Computed values

SiH₂* → SiH* + H* on the Si/Ti-terminated C54-TiSi₂(131) surface (lattice parameters a < b < c); optB88-vdW//rev-vdW-DF2 (remark: not checked against measurements); reaction energy (each species adsorbed separately) 0.03 eV
α-gallium nitride, defect pair of Be replacing Ga and a missing Ga atom (Be_Ga–V_Ga), minimum-energy geometry along the jump path; GGA-PBEsol (remark: the pair may not be bound; a rival form or path lies close; not checked against measurements); relaxation volume (charge -4, Fermi level at the valence band top) -1.8 Å³; relaxation volume (charge -4, Fermi level at the conduction band bottom) -24.2 Å³
clean Si(001)-(2×1) surface, reaction Si2H6(g) → Si2H5* + H* (dissociative adsorption; Si2H5 goes to the C atom and H to the Si atom) at the two atoms of one dimer (bare Si and bare C), lateral cell area of 2.36 nm²; r2SCAN+rVV10; Si-C distance at the transition state (a bond that the reaction forms) 2.69 Å; H-Si distance at the transition state (a bond that the reaction forms) 1.68 Å; Si-H distance at the transition state (a bond that the reaction breaks) 1.62 Å; lower bound on the transition state's imaginary frequency 129 cm-1
the aqueous equilibrium [Co(H2O)6]³⁺ + C3H3N2⁻ ⇌ [Co(C3H4N2)(OH)(H2O)4]²⁺ + H2O, ligand, in any protonation state: pyrazole; ωB97M-V/SMD//B3LYP-D4 with 12 explicit outer waters (remark: this method missed its lab check; the method's mean absolute error on like measurements is 1.8 log units); log10 of the binding constant at 25 °C 20.0; standard Gibbs energy of reaction at 25 °C -114.1 kJ/mol
amorphous Al2O3 with 7.2 F per nm², C atom (bonded to H, O and 2 C) of intact adsorbed iPrOH, coverage 0.90 per nm²; r2SCAN ΔSCF on r2SCAN+rVV10 geometries (remark: not checked against measurements; one small patch, and a learned potential made the glass; the surface is metastable, as it has a lower form); core-level C 1s binding-energy shift (relative to C bonded to H, O and 2 C in gaseous iPrOH) 1.19 eV; initial-state part of the C 1s shift (relative to C bonded to H, O and 2 C in gaseous iPrOH) 2.01 eV; final-state (screening) part of the C 1s shift (relative to C bonded to H, O and 2 C in gaseous iPrOH) -0.82 eV
single-layer Ga₂S₃ with an α-In₂Se₃-type structure, at +4% biaxial strain, uniform polarization reversal at fixed lattice, starting with the fourfold metal below and sixfold above, s is the path length over all atoms; r2SCAN+rVV10 (remark: not checked against measurements); electrostatic potential step at s = 2.22 Å (vacuum above minus below) 0.00 V
gaseous OsMe3⁺, triplet, cation of: trimethylosmium; PBE0-D3(BJ)//ωB97X-D3(BJ) (remark: the singlet is spin-contaminated, so the true gap is probably about twice this); electronic energy of the singlet relative to the triplet 0.32 eV
gaseous (CH3)2NCHCH2OH; ωB97M-V//ωB97X-D3(BJ) (remark: not checked against measurements); adiabatic ionization energy 5.34 eV
amorphous In-Ga mixed oxide with a molar In-to-Ga ratio of 3:1, O atom (bonded to 3 In and 1 Ga at 1.82 to 2.48 Å), defect-free, melt-quenched sample 4; HSE06 on r2SCAN geometries (remark: such values missed their lab check; a learned potential made the glass); quadrupole coupling C_Q of ¹⁷O -3.59 MHz
hydroxylated (1̄11) surface of monoclinic HfO₂ with 2.3 terminal and 2.3 bridging OH groups per nm², C atom (bonded to 3 H and N; one of 3 alike) of intact adsorbed NMe3, areal coverage of 0.76 per square nanometer; HSE06 ΔSCF on r2SCAN+rVV10 geometries (remark: its lab check passed, but had no case like this); core-level C 1s binding energy (from the vacuum level of the adsorbate-free surface, calibrated to one measured line) 290.56 eV
single Ni adatom on freestanding graphene with a four-atom hole (one C and its three neighbours) passivated by one H per rim atom (6 rim atoms); rev-vdW-DF2 on r2SCAN+rVV10 geometries (remark: the same calculation in r2SCAN+rVV10 missed its lab check); binding energy (at its deepest site, against the free atom, positive if bound) 2.68 eV; energy relative to the free atom (at the transition state for passing through) -2.14 eV; energy relative to an adatom on the pristine sheet (at its deepest site) -1.17 eV; energy relative to an adatom on the pristine sheet (at the transition state for passing through) -0.63 eV
bare Mo(110), surface Mo atom (bonded to H and 10 Mo, and to Hf of the adsorbate; 0.1 Å above the adsorbate-free surface's top heavy atom) beside reacted HfCp2Me2 (split into C11H13Hf (on Mo) and CH3 (on Mo)), coverage 0.89 per nm²; PBEsol ΔSCF on r2SCAN+rVV10 geometries (remark: its lab check passed, but had no case like this; other products may be lower); core-level Mo 3d5/2 binding energy (from the Fermi level, calibrated to one measured line) 227.80 eV; core-level Mo 3d5/2 binding-energy shift (relative to the substrate's own line) -0.09 eV
4-atom In cluster on TiN(111) capped by 1 ML O occupying the N sites of the following layer, no reaction with the surface; GGA-PBEsol (remark: the same calculation in r2SCAN+rVV10 missed its lab check; an idealized termination); energy of the heaped or upright form less the flat-lying form 0.60 eV
OH-terminated amorphous SiO₂ (4.1 OH nm⁻²), reaction O-H* + MoO2Cl2 → O-MoO2Cl* + HCl at a full inhibitor layer of acetic acid (bound by AcOH + OH* → C2H3O2* + H2O; 3.4 per nm²), slab cell with a surface area of 1.45 nm²; r2SCAN+rVV10 (remark: one patch of a glass that a learned potential made; the slab has a lower form); reacting H-Cl distance at the transition state 1.42 Å; reacting Mo-O distance at the transition state 2.12 Å; reacting O-H distance at the transition state 1.41 Å; reacting Mo-Cl distance at the transition state 2.78 Å
non-crystalline In–Ga–Zn oxide with [In]:[Ga]:[Zn] = 1:1:4, O atom (bonded to 1 In, 1 Ga and 1 Zn; to 1 In, 1 Ga and 2 Zn without the defect; 1.99 Å from the defect) at interstitial H (charge -1; as a hydroxyl; nearest metals Zn at 2.5 Å, In at 2.5 Å, Zn at 2.6 Å, Zn at 2.6 Å and In at 2.7 Å); HSE06 on r2SCAN geometries (remark: such values missed their lab check; a learned potential made the glass; it may ionize in a larger cell; metals trap two of the electrons, and in HSE06 such forms are almost never as stable as charge +1; includes a lasting rearrangement of the glass); quadrupole coupling C_Q of ¹⁷O 4.38 MHz
amorphous Si3N4 with 4.3 NH2 and 4.3 NH per nm², reaction CHO2* + H2 → HCOOH + H* at a full inhibitor layer of HCOOH (bound by HCOOH + NH2* → CHO2* + NH3; 4.3 per nm²), 1.16 nm² cell, gas at 10 Pa; transition-state theory on HSE06-D3(BJ)//r2SCAN+rVV10 (remark: r2SCAN+rVV10 missed its lab check on layers' densities and losses; its edge-sharing tetrahedra may be unusually reactive; one patch of a glass that a learned potential made; the loss may only thin the layer; the slab has a lower form); log10 of the net rate per site in s⁻¹, ignoring competing reactions (150 °C) -20.6; log10 of the net rate per site in s⁻¹, ignoring competing reactions (250 °C) -16.2; log10 of the net rate per site in s⁻¹, ignoring competing reactions (350 °C) -13.2; log10 of the net rate per site in s⁻¹, ignoring competing reactions (450 °C) -11.1
monoclinic gallium oxide, defect pair of Mg replacing Ga and a H interstitial (Mg_Ga–Hᵢ), q = +1, S = 1/2, 6-fold coordinated Ga site with a mean O–Ga distance of 2.00 Å, approximate C1 symmetry; r2SCAN on HSE06 geometries; net spin on all the Ga atoms -0.02 electrons; net spin on all the H atoms 0.00 electrons; net spin on all the Mg atoms 0.00 electrons; net spin on all the O atoms 1.02 electrons
polar orthorhombic (Pca21) HfO₂ with Al on 6.25% of the cation sites and Nb on 6.25% of the cation sites, film orientation (001), -2% biaxial strain, Hf₂₈Al₂Nb₂O₆₄ simulation cell, one quasi-random structure; GGA-PBEsol (remark: not checked against measurements); mean static permittivity (at fixed strain) 21.7; static permittivity normal to the film (at fixed strain) 22.6; mean optical permittivity 5.21; static permittivity along the long axis a (at fixed strain) 19.3; static permittivity along b (at fixed strain) 23.2; static permittivity along the polar axis c (at fixed strain) 22.6
InAs (indium arsenide) (#216), shear displacement of 1/2[11̄0] across the (111) slip plane, shuffle plane, 2% in-plane biaxial compression; PBEsol on r2SCAN geometries (remark: not checked against measurements); unstable stacking fault energy (relaxed only along the normal) 688 mJ/m²
Cl-terminated Si(111) (one Cl per top Si atom) with 5.2 Cl per nm² additionally adsorbed, reaction Cl(g) → Cl(surface), A = 1.15 nm² per surface cell; rev-vdW-DF2//r2SCAN+rVV10 (remark: r2SCAN+rVV10 missed its lab check on metals; a rebuilt layer, which a real surface needn't reach); mean reaction energy (from zero up to this coverage) -2.48 eV
gas-phase oxidative addition of Si₂H₆ to Ir(CH₂CHCH₂)(CO)₂ to form Ir(CH₂CHCH₂)(SiH₃)₂(CO)₂; transition-state theory with Eckart tunneling on r2SCAN-D4//ωB97X-D3(BJ) (remark: the same calculation in ωB97M-V missed its lab check on rates; may be far slower at low pressure); log10 of the rate constant in cm³ molecule⁻¹ s⁻¹ (100 °C, high-pressure limit) -18.8; log10 of the rate constant in cm³ molecule⁻¹ s⁻¹ (200 °C, high-pressure limit) -18.0; log10 of the rate constant in cm³ molecule⁻¹ s⁻¹ (300 °C, high-pressure limit) -17.4; log10 of the rate constant in cm³ molecule⁻¹ s⁻¹ (400 °C, high-pressure limit) -17.0
Sn–O bond cleavage by H₃PO₄ in the tin silicate cluster model Sn(OH)₃-OSi(OH)₃ in aqueous solution, 3 additional explicit water molecules, 1 M etchant, pathway in which the metal first binds the incoming group; ωB97M-V/SMD//B3LYP-D4 (remark: this method missed its lab check; the vibrations don't confirm a saddle; the metal has fewer neighbors than in many solids, so may react far more easily than its film; the metal may hold too few waters; ωB97M-V's barriers on metals are below measured ones; forms with a further bridge, which can be much lower, were left out); Gibbs energy barrier at 25 °C (largest rise from the reactants or any minimum reached first) 50.4 kJ/mol; log10 of the Eyring rate per bond in s⁻¹ (25 °C, 1 mol/L of etchant) 4.0
Si(CH₃)(OH)₂–OSiH₃ + HF·H₃O⁺ (aqueous Si–O cleavage, low-k OSG cluster model), 3 more waters included explicitly, 1 mol dm⁻³ etchant with its components already associated, proceeds associatively; r2SCAN-D4/SMD//B3LYP-D4 (remark: this method missed its lab check; the change with temperature is unreliable); log10 of the Eyring rate per bond in s⁻¹ (80 °C, 1 mol/L of preassociated etchant) 2.3
the gas-phase dissociative electron attachment e⁻ + In(acac) → In⁻ + acac, acac: acetylacetonato; r2SCAN-D4//ωB97X-D3(BJ) (remark: not checked against measurements; an atom's spin-orbit lowering may be too small); thermochemical threshold energy at 0 K 3.42 eV
clean (0001) surface of ruthenium, reaction HfCl4 → HfCl3* + Cl* at a full inhibitor layer of hexafluoroacetylacetone (enol) (bound by Hhfac → C5HO2F6* + ½ H2; 2.5 per nm²), 1.57 nm² supercell, gas pressure 10 Pa; transition-state theory on r2SCAN+rVV10 (remark: not checked against measurements; from a constrained structure, not a true saddle; the inhibitors move aside, over an unknown barrier; the top may be a constrained point on the way into the layer; with estimated vibrations); Arrhenius activation energy of the reaction from the adsorbed state (250 °C) 0.52 eV; log10 of the prefactor of the reaction from the adsorbed state in s⁻¹ (250 °C) 12.1; log10 of the rate constant of the reaction from the adsorbed state in s⁻¹ (250 °C) 7.0; log10 of the reverse rate constant in s⁻¹ (250 °C) 4.3; log10 of the forward rate per site in s⁻¹, ignoring the reverse reaction (250 °C) -2.3
tetragonal (P42/nmc) ZrO2 with Si on 12.5% of the cation sites, with the dopants filling adjacent cation planes in turn, normal to the polar phase's c axis, stress-free, Zr28Si4O64 cell; GGA-PBEsol (remark: not checked against measurements; the tetragonal cell is distorted, and is tetragonal only on average); mean optical permittivity 5.31
amorphous In-Ga-Zn oxide (In:Ga:Zn = 1:3:6), O atom (bonded to 4 Zn; 3.27 Å from the defect) at interstitial H (charge +1; as a hydroxyl; nearest metals Zn at 2.4 Å, Zn at 2.5 Å, Zn at 2.7 Å, Ga at 2.9 Å and In at 2.9 Å); LAK on r2SCAN geometries (remark: such values missed their lab check; a learned potential made the glass); quadrupole coupling C_Q of ¹⁷O 0.47 MHz
solid Y(C5HMe4)3 (C5HMe4 has SMILES Cc1c(C)c(C)[cH-]c1C), molecular crystal in the R3̄ structure, primitive cell of 2 formula units; r2SCAN+rVV10//rev-vdW-DF2 (remark: the same calculation in rev-vdW-DF2 missed its lab check on differences between like compounds; melting and decomposition are ignored); log10 of the vapor pressure in Pa (25 °C) -9.8; log10 of the vapor pressure in Pa (200 °C) 0.1; log10 of the vapor pressure in Pa (250 °C) 1.7; log10 of the vapor pressure in Pa (300 °C) 3.1; sublimation temperature at a vapor pressure of 1 Torr 537 K
the gas-phase dissociative ionization e⁻ + SO2Cl2 → SO2Cl + Cl⁺ + 2 e⁻; B2GP-PLYP-D3(BJ)//ωB97X-D3(BJ) (remark: not checked against measurements); thermochemical threshold energy at 0 K 15.33 eV
Ti–O bond-breaking reaction between HF₂⁻ and Ti(OH)₃-OSi(OH)₃ (titanium silicate in the cluster approximation) under aqueous conditions, 3 additional explicit water molecules, 1 M etchant, pathway in which the metal first binds the incoming group; r2SCAN-D4/SMD//B3LYP-D4 (remark: this method missed its lab check; includes the metal's uptake of water; the metal may hold too few waters; forms with a further bridge, which can be much lower, were left out); Gibbs energy of the reactant complex relative to the separated reactants (25 °C) -22.1 kJ/mol; Gibbs energy of the first transition state relative to the separated reactants (Ti-F forms, 25 °C) -4.6 kJ/mol; Gibbs energy of the first intermediate relative to the separated reactants (with the bond whole and a new group other than water on the metal, 25 °C) -39.8 kJ/mol; Gibbs energy of the second transition state relative to the separated reactants (Ti-F forms, 25 °C) -27.9 kJ/mol; Gibbs energy of the second intermediate relative to the separated reactants (with the bond whole and a new group other than water on the metal, 25 °C) -70.7 kJ/mol; Gibbs energy of the third transition state relative to the separated reactants (2 H transfers, 25 °C) -28.4 kJ/mol
gaseous RuCl2(NH2)⁺, triplet, cation of: amidodichlororuthenium; PBE0-D3(BJ)//ωB97X-D3(BJ) (remark: the singlet is spin-contaminated, so the true gap is probably about twice this); electronic energy of the singlet relative to the triplet 0.27 eV
bare W(110), Mo(C6H6)2 adsorbed on a full inhibitor layer of butanethiol (bound by BuSH → C4H9* + S* + ½ H2; 2.7 per nm²), less one molecule per cell,, 1.48 nm² cell; transition-state theory on optB88-vdW//r2SCAN+rVV10 (remark: not checked against measurements; a structure isn't fully relaxed; the inhibitors move aside, over an unknown barrier; with estimated vibrations); Arrhenius activation energy of molecular desorption (250 °C) 2.90 eV; log10 of the rate constant of molecular desorption in s⁻¹ (150 °C) -17.0; log10 of the rate constant of molecular desorption in s⁻¹ (250 °C) -10.4; log10 of the rate constant of molecular desorption in s⁻¹ (350 °C) -5.9